Relaxed structures from a DFT study of W on Ta's site at the ⟨100⟩ edge dislocation in Ta (Im-3m)

They can include metastable forms and reference structures, such as a clean host or a free molecule. Learned potentials proposed many of the starting structures, and made any amorphous part.

The defect in the dipole's cell (Ta407W), relaxed in PBEsol with the first 198 atoms held:
408
Lattice="28.0768 0 0 0.112 27.8346 2.3206 0 0 9.2825" pbc="T T T"
Ta 1.74 1.215 2.318
Ta 12.309 1.242 2.318
Ta 5.327 1.472 2.318
Ta 8.729 1.502 2.318
Ta 17.715 3.101 2.318
Ta 21.093 3.052 2.319
Ta 24.468 3.122 2.318
Ta 14.313 3.249 2.318
Ta 27.883 3.274 2.318
Ta 3.347 3.497 2.319
Ta 10.697 3.538 2.317
Ta 7.019 3.828 2.317
Ta 16.106 5.436 2.319
Ta 19.435 5.353 2.319
Ta 22.764 5.365 2.319
Ta 26.097 5.458 2.318
Ta 1.37 5.593 2.318
Ta 12.763 5.572 2.317
Ta 4.778 5.749 2.321
Ta 9.258 5.774 2.313
Ta 17.836 7.697 2.318
Ta 21.106 7.659 2.319
Ta 24.381 7.711 2.319
Ta 14.589 7.81 2.318
Ta 27.636 7.831 2.318
Ta 2.739 8.019 2.319
Ta 11.427 8.005 2.315
Ta 5.71 8.284 2.317
Ta 8.484 8.375 2.315
Ta 0.963 10.323 2.319
Ta 13.211 10.316 2.317
Ta 4.005 10.595 2.318
Ta 10.188 10.617 2.316
Ta 7.082 10.804 2.316
Ta 5.515 13.109 2.318
Ta 8.672 13.114 2.316
Ta 3.933 15.4 2.317
Ta 10.266 15.406 2.318
Ta 7.101 15.495 2.317
Ta 5.497 17.825 2.317
Ta 8.721 17.83 2.318
Ta 7.118 20.176 2.318
Ta 5.461 22.47 2.318
Ta 8.789 22.482 2.318
Ta 3.756 24.713 2.319
Ta 10.51 24.734 2.319
Ta 7.131 24.783 2.318
Ta 1.984 26.882 2.318
Ta 12.273 26.921 2.318
Ta 5.442 27.041 2.318
Ta 8.841 27.06 2.318
Ta 14.161 1.058 4.639
Ta 28.016 1.079 4.639
Ta 3.553 1.359 4.638
Ta 10.469 1.425 4.638
Ta 7.043 1.525 4.638
Ta 19.401 3.06 4.639
Ta 22.783 3.075 4.639
Ta 16.023 3.164 4.639
Ta 26.164 3.188 4.639
Ta 1.551 3.376 4.639
Ta 12.562 3.352 4.638
Ta 5.207 3.688 4.639
Ta 8.789 3.801 4.638
Ta 21.1 5.344 4.639
Ta 17.769 5.387 4.64
Ta 24.431 5.407 4.639
Ta 14.436 5.5 4.639
Ta 27.765 5.52 4.638
Ta 11.097 5.629 4.637
Ta 3.053 5.663 4.64
Ta 6.778 5.936 4.645
Ta 16.206 7.748 4.639
Ta 19.47 7.666 4.639
Ta 22.744 7.674 4.64
Ta 26.014 7.767 4.639
Ta 1.161 7.909 4.639
Ta 12.992 7.902 4.637
Ta 4.266 8.111 4.638
Ta 9.918 8.076 4.635
Ta 7.119 8.6 4.637
Ta 2.487 10.444 4.639
Ta 11.692 10.442 4.636
Ta 5.509 10.768 4.638
Ta 8.679 10.779 4.637
Ta 3.943 13.016 4.638
Ta 10.246 13.026 4.637
Ta 7.096 13.143 4.637
Ta 5.514 15.464 4.637
Ta 8.687 15.472 4.638
Ta 7.109 17.841 4.638
Ta 5.48 20.161 4.638
Ta 8.754 20.169 4.639
Ta 7.124 22.491 4.639
Ta 5.441 24.76 4.639
Ta 8.823 24.775 4.639
Ta 3.726 26.98 4.638
Ta 10.546 27.007 4.639
Ta 7.143 27.07 4.639
Ta 1.74 1.215 6.959
Ta 12.309 1.242 6.959
Ta 5.327 1.472 6.959
Ta 8.729 1.501 6.959
Ta 17.715 3.101 6.96
Ta 21.093 3.052 6.96
Ta 24.468 3.122 6.959
Ta 14.313 3.249 6.96
Ta 27.883 3.274 6.959
Ta 3.347 3.497 6.96
Ta 10.697 3.538 6.958
Ta 7.019 3.828 6.959
Ta 16.106 5.436 6.96
Ta 19.435 5.353 6.96
Ta 22.764 5.365 6.96
Ta 26.097 5.458 6.959
Ta 1.37 5.593 6.959
Ta 12.763 5.572 6.958
Ta 4.778 5.749 6.962
Ta 9.258 5.774 6.954
Ta 17.836 7.697 6.96
Ta 21.106 7.659 6.961
Ta 24.381 7.711 6.96
Ta 14.589 7.81 6.959
Ta 27.636 7.831 6.959
Ta 2.739 8.019 6.96
Ta 11.427 8.005 6.956
Ta 5.71 8.284 6.958
Ta 8.484 8.375 6.956
Ta 0.963 10.323 6.96
Ta 13.211 10.316 6.958
Ta 4.005 10.595 6.959
Ta 10.188 10.617 6.957
Ta 7.082 10.804 6.958
Ta 5.515 13.109 6.959
Ta 8.672 13.114 6.957
Ta 3.933 15.4 6.958
Ta 10.266 15.406 6.959
Ta 7.101 15.495 6.958
Ta 5.497 17.825 6.958
Ta 8.721 17.83 6.959
Ta 7.118 20.176 6.959
Ta 5.461 22.47 6.96
Ta 8.789 22.482 6.959
Ta 3.756 24.713 6.96
Ta 10.51 24.734 6.96
Ta 7.131 24.783 6.959
Ta 1.984 26.882 6.959
Ta 12.273 26.921 6.959
Ta 5.442 27.041 6.959
Ta 8.841 27.06 6.96
Ta 14.162 1.058 9.28
Ta 28.016 1.079 9.28
Ta 3.553 1.359 9.279
Ta 10.469 1.425 9.279
Ta 7.043 1.525 9.279
Ta 19.401 3.06 9.28
Ta 22.783 3.075 9.28
Ta 16.023 3.164 9.28
Ta 26.164 3.188 9.28
Ta 1.551 3.376 9.28
Ta 12.562 3.352 9.279
Ta 5.206 3.688 9.28
Ta 8.789 3.801 9.279
Ta 21.1 5.343 9.28
Ta 17.769 5.387 9.281
Ta 24.431 5.407 9.279
Ta 14.436 5.5 9.28
Ta 27.765 5.52 9.279
Ta 11.097 5.629 9.277
Ta 3.053 5.663 9.281
Ta 6.778 5.936 9.285
Ta 16.206 7.748 9.28
Ta 19.47 7.666 9.28
Ta 22.744 7.674 9.281
Ta 26.014 7.767 9.28
Ta 1.161 7.909 9.28
Ta 12.992 7.902 9.277
Ta 4.266 8.111 9.279
Ta 9.918 8.076 9.276
Ta 7.119 8.6 9.277
Ta 2.487 10.444 9.28
Ta 11.692 10.442 9.277
Ta 5.509 10.768 9.279
Ta 8.679 10.779 9.277
Ta 3.943 13.016 9.279
Ta 10.246 13.026 9.278
Ta 7.096 13.143 9.278
Ta 5.514 15.464 9.278
Ta 8.687 15.472 9.279
Ta 7.109 17.841 9.278
Ta 5.48 20.161 9.279
Ta 8.754 20.169 9.28
Ta 7.125 22.491 9.279
Ta 5.441 24.76 9.28
Ta 8.823 24.775 9.28
Ta 3.726 26.98 9.279
Ta 10.546 27.007 9.279
Ta 7.143 27.07 9.279
Ta 19.385 0.773 2.318
Ta 22.781 0.791 2.319
Ta 15.954 0.912 2.319
Ta 26.238 0.952 2.319
Ta 19.503 10.007 2.319
Ta 22.726 10.011 2.32
Ta 16.317 10.118 2.318
Ta 25.92 10.127 2.32
Ta 21.122 12.344 2.32
Ta 17.959 12.433 2.318
Ta 24.29 12.437 2.319
Ta 14.853 12.639 2.319
Ta 27.403 12.641 2.319
Ta 2.404 12.881 2.318
Ta 11.787 12.891 2.317
Ta 19.553 14.728 2.319
Ta 22.709 14.729 2.318
Ta 16.441 14.948 2.319
Ta 25.819 14.953 2.318
Ta 0.82 15.192 2.319
Ta 13.375 15.198 2.319
Ta 21.143 17.031 2.32
Ta 18.039 17.227 2.321
Ta 24.219 17.241 2.315
Ta 15.015 17.52 2.321
Ta 27.264 17.509 2.32
Ta 2.304 17.707 2.318
Ta 11.908 17.717 2.32
Ta 19.747 19.469 2.294
Ta 22.512 19.544 2.276
Ta 16.797 19.833 2.324
Ta 25.491 19.813 2.324
Ta 0.592 20.002 2.32
Ta 13.634 20.024 2.32
Ta 3.844 20.124 2.318
Ta 10.388 20.137 2.319
Ta 18.954 22.066 2.332
Ta 23.454 22.076 2.317
Ta 26.857 22.24 2.319
Ta 15.455 22.263 2.321
Ta 2.128 22.377 2.32
Ta 12.116 22.398 2.319
Ta 21.212 23.993 2.312
Ta 17.521 24.299 2.316
Ta 24.877 24.335 2.316
Ta 0.341 24.561 2.319
Ta 13.909 24.587 2.319
Ta 19.499 26.324 2.317
Ta 22.896 26.357 2.317
Ta 15.915 26.593 2.318
Ta 26.483 26.619 2.319
Ta 17.681 0.825 4.64
Ta 21.081 0.762 4.641
Ta 24.496 0.854 4.64
Ta 17.903 10.047 4.639
Ta 21.115 9.995 4.641
Ta 24.329 10.056 4.641
Ta 14.751 10.209 4.638
Ta 27.494 10.217 4.64
Ta 19.537 12.366 4.64
Ta 22.709 12.372 4.641
Ta 16.398 12.523 4.639
Ta 25.855 12.527 4.639
Ta 0.866 12.76 4.639
Ta 13.316 12.759 4.638
Ta 21.128 14.698 4.641
Ta 17.981 14.817 4.641
Ta 24.279 14.822 4.639
Ta 14.914 15.08 4.639
Ta 27.355 15.075 4.639
Ta 2.367 15.307 4.638
Ta 11.83 15.315 4.639
Ta 19.549 17.07 4.641
Ta 22.714 17.073 4.64
Ta 16.54 17.402 4.641
Ta 25.73 17.394 4.639
Ta 0.729 17.616 4.638
Ta 13.477 17.627 4.639
Ta 3.895 17.778 4.637
Ta 10.322 17.788 4.639
Ta 21.113 19.249 4.641
Ta 23.941 19.725 4.64
Ta 18.325 19.773 4.642
Ta 15.234 19.935 4.641
Ta 27.063 19.923 4.639
Ta 2.212 20.068 4.639
Ta 12.017 20.085 4.639
Ta 21.442 21.901 4.634
Ta 17.12 22.208 4.641
Ta 25.174 22.166 4.638
Ta 0.46 22.314 4.64
Ta 13.785 22.334 4.639
Ta 3.793 22.427 4.639
Ta 10.455 22.448 4.638
Ta 19.437 24.032 4.64
Ta 23.018 24.142 4.639
Ta 15.658 24.486 4.64
Ta 26.67 24.457 4.639
Ta 2.06 24.647 4.639
Ta 12.2 24.671 4.639
Ta 21.183 26.307 4.639
Ta 17.758 26.405 4.639
Ta 24.669 26.473 4.639
Ta 0.206 26.755 4.638
Ta 14.062 26.778 4.639
Ta 19.383 0.771 6.96
Ta 22.782 0.792 6.96
Ta 15.954 0.911 6.96
Ta 26.238 0.952 6.96
Ta 19.503 10.007 6.96
Ta 22.726 10.011 6.962
Ta 16.317 10.118 6.959
Ta 25.921 10.127 6.961
Ta 21.122 12.344 6.962
Ta 17.959 12.433 6.961
Ta 24.29 12.437 6.962
Ta 14.853 12.639 6.958
Ta 27.402 12.641 6.959
Ta 2.404 12.881 6.959
Ta 11.787 12.89 6.958
Ta 19.553 14.728 6.963
Ta 22.709 14.73 6.961
Ta 16.441 14.948 6.961
Ta 25.818 14.953 6.961
Ta 0.82 15.192 6.959
Ta 13.375 15.198 6.96
Ta 21.142 17.031 6.961
Ta 18.038 17.227 6.961
Ta 24.219 17.241 6.963
Ta 15.015 17.52 6.96
Ta 27.264 17.509 6.957
Ta 2.304 17.707 6.957
Ta 11.908 17.717 6.959
Ta 19.746 19.469 6.991
Ta 22.511 19.544 7.004
Ta 16.797 19.834 6.96
Ta 25.492 19.813 6.954
Ta 0.592 20.002 6.958
Ta 13.634 20.024 6.959
Ta 3.844 20.124 6.959
Ta 10.388 20.137 6.959
Ta 18.954 22.066 6.957
Ta 23.454 22.075 6.956
Ta 26.856 22.241 6.96
Ta 15.455 22.264 6.96
Ta 2.128 22.377 6.96
Ta 12.116 22.398 6.959
Ta 21.213 23.994 6.967
Ta 17.521 24.299 6.964
Ta 24.877 24.335 6.961
Ta 0.341 24.561 6.959
Ta 13.909 24.587 6.958
Ta 19.499 26.324 6.961
Ta 22.896 26.357 6.962
Ta 15.915 26.594 6.961
Ta 26.483 26.619 6.96
Ta 17.682 0.825 9.279
Ta 21.081 0.761 9.279
Ta 24.496 0.854 9.281
Ta 17.902 10.048 9.28
Ta 21.114 9.995 9.282
Ta 24.33 10.056 9.282
Ta 14.75 10.209 9.28
Ta 27.494 10.217 9.281
Ta 19.536 12.367 9.281
Ta 22.71 12.373 9.282
Ta 16.396 12.522 9.28
Ta 25.857 12.526 9.281
Ta 0.866 12.76 9.28
Ta 13.316 12.759 9.28
Ta 21.129 14.701 9.282
Ta 17.981 14.818 9.282
Ta 24.278 14.824 9.281
Ta 14.913 15.078 9.281
Ta 27.356 15.073 9.28
Ta 2.367 15.308 9.279
Ta 11.83 15.315 9.28
Ta 19.55 17.084 9.282
Ta 22.706 17.088 9.28
Ta 16.531 17.397 9.283
Ta 25.747 17.385 9.28
Ta 0.733 17.617 9.28
Ta 13.474 17.627 9.281
Ta 3.894 17.779 9.278
Ta 10.322 17.788 9.28
W 21.092 19.203 9.282
Ta 23.993 19.713 9.28
Ta 18.297 19.775 9.284
Ta 15.227 19.933 9.282
Ta 27.069 19.926 9.28
Ta 2.211 20.068 9.28
Ta 12.018 20.085 9.28
Ta 21.494 21.814 9.276
Ta 17.114 22.213 9.282
Ta 25.173 22.168 9.279
Ta 0.463 22.316 9.281
Ta 13.783 22.334 9.28
Ta 3.793 22.427 9.28
Ta 10.455 22.448 9.279
Ta 19.452 24.002 9.281
Ta 23.015 24.135 9.28
Ta 15.652 24.487 9.281
Ta 26.673 24.458 9.28
Ta 2.06 24.647 9.28
Ta 12.201 24.67 9.28
Ta 21.182 26.296 9.281
Ta 17.762 26.399 9.281
Ta 24.669 26.472 9.281
Ta 0.207 26.757 9.28
Ta 14.06 26.779 9.28

The defect in the dipole's cell (Ta407W), relaxed in PBEsol with the first 198 atoms held:
408
Lattice="28.0768 0 0 0.112 27.8346 2.3206 0 0 9.2825" pbc="T T T"
Ta 26.24 0.953 2.319
Ta 1.74 1.215 2.318
Ta 12.309 1.242 2.318
Ta 5.327 1.472 2.318
Ta 8.729 1.502 2.318
Ta 17.715 3.101 2.318
Ta 21.093 3.052 2.319
Ta 24.468 3.122 2.318
Ta 14.313 3.249 2.318
Ta 27.883 3.274 2.318
Ta 3.347 3.497 2.319
Ta 10.697 3.538 2.317
Ta 7.019 3.828 2.317
Ta 16.106 5.436 2.319
Ta 19.435 5.353 2.319
Ta 22.764 5.365 2.319
Ta 26.097 5.458 2.318
Ta 1.37 5.593 2.318
Ta 12.763 5.572 2.317
Ta 4.778 5.749 2.321
Ta 9.258 5.774 2.313
Ta 17.836 7.697 2.318
Ta 21.106 7.659 2.319
Ta 24.381 7.711 2.319
Ta 14.589 7.81 2.318
Ta 27.636 7.831 2.318
Ta 2.739 8.019 2.319
Ta 11.427 8.005 2.315
Ta 5.71 8.284 2.317
Ta 8.484 8.375 2.315
Ta 0.963 10.323 2.319
Ta 4.005 10.595 2.318
Ta 10.188 10.617 2.316
Ta 7.082 10.804 2.316
Ta 2.404 12.882 2.318
Ta 5.515 13.109 2.318
Ta 8.672 13.114 2.316
Ta 3.933 15.4 2.317
Ta 7.101 15.495 2.317
Ta 5.497 17.825 2.317
Ta 3.844 20.124 2.318
Ta 7.118 20.176 2.318
Ta 5.461 22.47 2.318
Ta 3.756 24.713 2.319
Ta 7.131 24.783 2.318
Ta 1.984 26.882 2.318
Ta 5.442 27.041 2.318
Ta 8.841 27.06 2.318
Ta 28.016 1.079 4.639
Ta 3.553 1.359 4.638
Ta 10.469 1.425 4.638
Ta 7.043 1.525 4.638
Ta 19.401 3.06 4.639
Ta 22.783 3.075 4.639
Ta 16.023 3.164 4.639
Ta 26.164 3.188 4.639
Ta 1.551 3.376 4.639
Ta 12.562 3.352 4.638
Ta 5.207 3.688 4.639
Ta 8.789 3.801 4.638
Ta 21.1 5.344 4.639
Ta 17.769 5.387 4.64
Ta 24.431 5.407 4.639
Ta 14.436 5.5 4.639
Ta 27.765 5.52 4.638
Ta 11.097 5.629 4.637
Ta 3.053 5.663 4.64
Ta 6.778 5.936 4.645
Ta 16.206 7.748 4.639
Ta 19.47 7.666 4.639
Ta 22.744 7.674 4.64
Ta 26.014 7.767 4.639
Ta 1.161 7.909 4.639
Ta 12.992 7.902 4.637
Ta 4.266 8.111 4.638
Ta 9.918 8.076 4.635
Ta 7.119 8.6 4.637
Ta 27.495 10.216 4.64
Ta 2.487 10.444 4.639
Ta 11.692 10.442 4.636
Ta 5.509 10.768 4.638
Ta 8.679 10.779 4.637
Ta 3.943 13.016 4.638
Ta 10.246 13.026 4.637
Ta 7.096 13.143 4.637
Ta 2.367 15.309 4.639
Ta 5.514 15.464 4.637
Ta 8.687 15.472 4.638
Ta 3.894 17.779 4.637
Ta 7.109 17.841 4.638
Ta 5.48 20.161 4.638
Ta 3.793 22.427 4.64
Ta 7.124 22.491 4.639
Ta 2.06 24.647 4.64
Ta 5.441 24.76 4.639
Ta 8.823 24.775 4.639
Ta 3.726 26.98 4.638
Ta 10.546 27.007 4.639
Ta 7.143 27.07 4.639
Ta 26.24 0.953 6.96
Ta 1.74 1.215 6.959
Ta 12.309 1.242 6.959
Ta 5.327 1.472 6.959
Ta 8.729 1.501 6.959
Ta 17.715 3.101 6.96
Ta 21.093 3.052 6.96
Ta 24.468 3.122 6.959
Ta 14.313 3.249 6.96
Ta 27.883 3.274 6.959
Ta 3.347 3.497 6.96
Ta 10.697 3.538 6.958
Ta 7.019 3.828 6.959
Ta 16.106 5.436 6.96
Ta 19.435 5.353 6.96
Ta 22.764 5.365 6.96
Ta 26.097 5.458 6.959
Ta 1.37 5.593 6.959
Ta 12.763 5.572 6.958
Ta 4.778 5.749 6.962
Ta 9.258 5.774 6.954
Ta 17.836 7.697 6.96
Ta 21.106 7.659 6.961
Ta 24.381 7.711 6.96
Ta 14.589 7.81 6.959
Ta 27.636 7.831 6.959
Ta 2.739 8.019 6.96
Ta 11.427 8.005 6.956
Ta 5.71 8.284 6.958
Ta 8.484 8.375 6.956
Ta 0.963 10.323 6.96
Ta 4.005 10.595 6.959
Ta 10.188 10.617 6.957
Ta 7.082 10.804 6.958
Ta 2.404 12.882 6.959
Ta 5.515 13.109 6.959
Ta 8.672 13.114 6.957
Ta 3.933 15.4 6.958
Ta 7.101 15.495 6.958
Ta 5.497 17.825 6.958
Ta 3.844 20.124 6.959
Ta 7.118 20.176 6.959
Ta 5.461 22.47 6.96
Ta 3.756 24.713 6.96
Ta 7.131 24.783 6.959
Ta 1.984 26.882 6.959
Ta 5.442 27.041 6.959
Ta 8.841 27.06 6.96
Ta 28.016 1.079 9.28
Ta 3.553 1.359 9.279
Ta 10.469 1.425 9.279
Ta 7.043 1.525 9.279
Ta 19.401 3.06 9.28
Ta 22.783 3.075 9.28
Ta 16.023 3.164 9.28
Ta 26.164 3.188 9.28
Ta 1.551 3.376 9.28
Ta 12.562 3.352 9.279
Ta 5.206 3.688 9.28
Ta 8.789 3.801 9.279
Ta 21.1 5.343 9.28
Ta 17.769 5.387 9.281
Ta 24.431 5.407 9.279
Ta 14.436 5.5 9.28
Ta 27.765 5.52 9.279
Ta 11.097 5.629 9.277
Ta 3.053 5.663 9.281
Ta 6.778 5.936 9.285
Ta 16.206 7.748 9.28
Ta 19.47 7.666 9.28
Ta 22.744 7.674 9.281
Ta 26.014 7.767 9.28
Ta 1.161 7.909 9.28
Ta 12.992 7.902 9.277
Ta 4.266 8.111 9.279
Ta 9.918 8.076 9.276
Ta 7.119 8.6 9.277
Ta 27.495 10.216 9.28
Ta 2.487 10.444 9.28
Ta 11.692 10.442 9.277
Ta 5.509 10.768 9.279
Ta 8.679 10.779 9.277
Ta 3.943 13.016 9.279
Ta 10.246 13.026 9.278
Ta 7.096 13.143 9.278
Ta 2.367 15.309 9.279
Ta 5.514 15.464 9.278
Ta 8.687 15.472 9.279
Ta 3.894 17.779 9.278
Ta 7.109 17.841 9.278
Ta 5.48 20.161 9.279
Ta 3.793 22.427 9.28
Ta 7.125 22.491 9.279
Ta 2.06 24.647 9.28
Ta 5.441 24.76 9.28
Ta 8.823 24.775 9.28
Ta 3.726 26.98 9.279
Ta 10.546 27.007 9.279
Ta 7.143 27.07 9.279
Ta 19.383 0.772 2.318
Ta 22.779 0.793 2.318
Ta 15.953 0.911 2.319
Ta 19.506 10.006 2.319
Ta 22.728 10.013 2.32
Ta 16.317 10.114 2.318
Ta 25.921 10.13 2.32
Ta 13.21 10.314 2.317
Ta 21.126 12.345 2.32
Ta 17.959 12.426 2.319
Ta 24.291 12.443 2.32
Ta 14.849 12.63 2.318
Ta 27.401 12.645 2.319
Ta 11.785 12.889 2.317
Ta 19.552 14.723 2.32
Ta 22.709 14.742 2.319
Ta 16.433 14.934 2.32
Ta 25.812 14.964 2.319
Ta 0.817 15.195 2.318
Ta 13.368 15.194 2.319
Ta 10.263 15.405 2.318
Ta 21.144 17.048 2.32
Ta 18.027 17.209 2.321
Ta 24.206 17.265 2.318
Ta 14.987 17.505 2.32
Ta 27.253 17.513 2.318
Ta 2.301 17.707 2.317
Ta 11.897 17.717 2.319
Ta 8.72 17.831 2.318
W 19.697 19.331 2.321
Ta 22.482 19.609 2.319
Ta 16.742 19.813 2.322
Ta 25.477 19.822 2.318
Ta 0.588 19.999 2.319
Ta 13.624 20.027 2.319
Ta 10.387 20.142 2.318
Ta 19.04 21.928 2.325
Ta 23.473 22.108 2.317
Ta 26.86 22.24 2.318
Ta 15.461 22.261 2.32
Ta 2.128 22.374 2.319
Ta 12.117 22.404 2.318
Ta 8.789 22.484 2.318
Ta 21.202 23.986 2.319
Ta 17.576 24.248 2.319
Ta 24.902 24.351 2.318
Ta 0.346 24.56 2.319
Ta 13.917 24.587 2.318
Ta 10.513 24.736 2.318
Ta 19.494 26.317 2.319
Ta 22.892 26.358 2.319
Ta 15.938 26.572 2.319
Ta 26.495 26.627 2.319
Ta 12.277 26.922 2.318
Ta 17.68 0.824 4.639
Ta 21.08 0.763 4.639
Ta 24.494 0.855 4.64
Ta 14.166 1.054 4.639
Ta 17.904 10.044 4.638
Ta 21.117 9.996 4.641
Ta 24.33 10.06 4.641
Ta 14.75 10.205 4.638
Ta 19.539 12.363 4.64
Ta 22.711 12.379 4.641
Ta 16.395 12.514 4.638
Ta 25.855 12.532 4.64
Ta 0.865 12.761 4.639
Ta 13.313 12.755 4.639
Ta 21.128 14.699 4.64
Ta 17.978 14.8 4.642
Ta 24.275 14.833 4.64
Ta 14.905 15.07 4.639
Ta 27.352 15.077 4.639
Ta 11.824 15.313 4.64
Ta 19.542 17.051 4.643
Ta 22.701 17.096 4.64
Ta 16.518 17.375 4.639
Ta 25.724 17.397 4.638
Ta 0.724 17.617 4.639
Ta 13.462 17.624 4.642
Ta 10.318 17.79 4.641
Ta 21.064 19.28 4.618
Ta 18.277 19.716 4.601
Ta 23.942 19.731 4.641
Ta 15.22 19.924 4.646
Ta 27.059 19.925 4.639
Ta 2.21 20.065 4.638
Ta 12.015 20.09 4.64
Ta 8.754 20.171 4.639
Ta 17.14 22.187 4.629
Ta 25.18 22.172 4.641
Ta 0.463 22.312 4.639
Ta 13.792 22.337 4.64
Ta 10.456 22.453 4.639
Ta 19.438 24.012 4.632
Ta 23.045 24.172 4.636
Ta 15.683 24.472 4.635
Ta 26.684 24.462 4.639
Ta 12.207 24.672 4.639
Ta 21.175 26.305 4.642
Ta 17.761 26.399 4.636
Ta 24.68 26.485 4.639
Ta 0.212 26.759 4.638
Ta 14.075 26.771 4.638
Ta 21.539 21.93 4.682
Ta 19.383 0.772 6.961
Ta 22.779 0.793 6.961
Ta 15.953 0.911 6.96
Ta 19.505 10.006 6.961
Ta 22.728 10.013 6.962
Ta 16.318 10.115 6.959
Ta 25.921 10.13 6.961
Ta 13.211 10.314 6.958
Ta 21.124 12.344 6.962
Ta 17.96 12.425 6.96
Ta 24.29 12.443 6.961
Ta 14.851 12.631 6.959
Ta 27.402 12.644 6.96
Ta 11.785 12.888 6.958
Ta 19.553 14.722 6.962
Ta 22.707 14.741 6.96
Ta 16.432 14.934 6.961
Ta 25.812 14.962 6.96
Ta 0.817 15.195 6.959
Ta 13.369 15.194 6.96
Ta 10.264 15.405 6.959
Ta 21.141 17.042 6.961
Ta 18.023 17.2 6.962
Ta 24.201 17.262 6.96
Ta 15.006 17.515 6.961
Ta 27.252 17.513 6.96
Ta 2.301 17.706 6.958
Ta 11.903 17.717 6.96
Ta 8.719 17.83 6.959
Ta 19.702 19.428 6.962
Ta 22.477 19.59 6.961
Ta 16.798 19.823 6.963
Ta 25.478 19.821 6.96
Ta 0.589 19.999 6.96
Ta 13.634 20.024 6.96
Ta 10.388 20.141 6.959
Ta 18.981 22.038 6.966
Ta 23.485 22.097 6.958
Ta 26.862 22.241 6.96
Ta 15.469 22.258 6.961
Ta 2.128 22.374 6.96
Ta 12.123 22.402 6.959
Ta 8.79 22.484 6.959
Ta 21.204 24.003 6.961
Ta 17.541 24.275 6.961
Ta 24.905 24.354 6.959
Ta 0.347 24.561 6.96
Ta 13.924 24.582 6.959
Ta 10.513 24.735 6.96
Ta 19.49 26.328 6.96
Ta 22.897 26.361 6.96
Ta 15.928 26.582 6.96
Ta 26.494 26.626 6.96
Ta 12.28 26.919 6.959
Ta 21.54 21.93 9.231
Ta 17.677 0.826 9.281
Ta 21.08 0.762 9.281
Ta 24.494 0.854 9.281
Ta 14.169 1.052 9.281
Ta 17.904 10.045 9.28
Ta 21.117 9.996 9.282
Ta 24.33 10.06 9.282
Ta 14.75 10.205 9.28
Ta 19.539 12.363 9.282
Ta 22.711 12.379 9.283
Ta 16.395 12.515 9.281
Ta 25.855 12.532 9.28
Ta 0.865 12.761 9.28
Ta 13.313 12.754 9.279
Ta 21.128 14.699 9.282
Ta 17.977 14.8 9.282
Ta 24.275 14.833 9.281
Ta 14.905 15.069 9.281
Ta 27.352 15.077 9.28
Ta 11.824 15.313 9.28
Ta 19.541 17.051 9.28
Ta 22.7 17.096 9.279
Ta 16.517 17.376 9.285
Ta 25.725 17.397 9.28
Ta 0.724 17.617 9.279
Ta 13.462 17.623 9.279
Ta 10.317 17.79 9.279
Ta 21.063 19.28 9.304
Ta 18.276 19.717 9.324
Ta 23.942 19.731 9.278
Ta 15.22 19.924 9.278
Ta 27.059 19.925 9.28
Ta 2.21 20.065 9.28
Ta 12.014 20.09 9.278
Ta 8.754 20.171 9.279
Ta 17.139 22.187 9.295
Ta 25.18 22.171 9.277
Ta 0.463 22.312 9.281
Ta 13.792 22.337 9.28
Ta 10.456 22.452 9.278
Ta 19.438 24.012 9.29
Ta 23.045 24.172 9.284
Ta 15.682 24.472 9.286
Ta 26.684 24.462 9.28
Ta 12.207 24.672 9.279
Ta 21.175 26.305 9.279
Ta 17.761 26.399 9.284
Ta 24.68 26.486 9.281
Ta 0.212 26.759 9.28
Ta 14.075 26.771 9.281
